First-principles data

formula; case; method; remark; lower bound on log₁₀(r_W,ox/r_SiO2) for oxidized W at 150 °C; lower bound on log₁₀(r_W,ox/r_SiO2) for oxidized W at 350 °C; upper bound of the log10 uptake-rate ratio of oxidised W to SiO2 at 150 °C; upper bound of the log10 uptake-rate ratio of oxidised W to SiO2 at 350 °C
a-WO3 (4.1 OH/nm², model of W native oxide) vs. a-SiO2 (4.1 OH/nm²); initial uptake of dichlorobis(cyclopentadienyl)hafnium with no inhibitor, precursor supplied at 10 Pa; transition-state theory on HSE06-D3(BJ)//r2SCAN+rVV10 (no better than guessing on published processes); "r2SCAN+rVV10 missed its lab check on sticking probabilities; first steps on ideal surfaces, not a film's selectivity; one patch of a glass that a learned potential made; the limits are for a further step that takes 1 s or no time; the reference surface relaxed to a lower form; the slab has a lower form; this approach missed its lab check on selectivity; uptake on SiO2 may be too low; uptake on oxidised W may be too low"; -0.1; 1.9; 1.7; 3.2